First-principles data

Crystal  Space group  Method  Remark  Result
P21/m V2O5(001) on Pnnm FeAs2(001)  -  r2SCAN+rVV10  -  work of separation 1.26 J/m²; shortest distance across 1.75 Å; interface dipole 2.70 eV
Co5Rh4  I4/mmm  DFT-r2SCAN  -  bulk modulus 218 GPa
scheelite-type HfGeO4 (001) with a cubic TiN (100) overlayer  -  r2SCAN+rVV10  -  shortest distance across 1.94 Å; interface dipole -0.863 eV
Fm-3m Au(111) on R-3m Ba3Nb2O8(0001)  -  r2SCAN+rVV10 with HSE06 band edges  this method failed a lab check: a barrier's change between two metals on one substrate  electron barrier 4.16 eV; hole barrier 2.03 eV
P213 CoSi(110) on Fm-3m TiN(100), fit 2  -  r2SCAN+rVV10  -  work of separation 1.56 J/m²; shortest distance across 1.84 Å; contact potential 2.28 eV
R-3m HgIn(11-20) on P63/mmc Ti2InN(0001), fit 3  -  r2SCAN+rVV10  -  work of separation 3.24 J/m²; shortest distance across 2.85 Å; contact potential -0.847 eV
chalcopyrite Ga0.5Al0.5As(102) surface  -  r2SCAN+rVV10  -  ionization potential 5.42 eV
tetragonal Li2CN2 (101) with an orthorhombic SrSn (010) overlayer  -  r2SCAN+rVV10  -  shortest distance across 2.75 Å; interface dipole 1.35 eV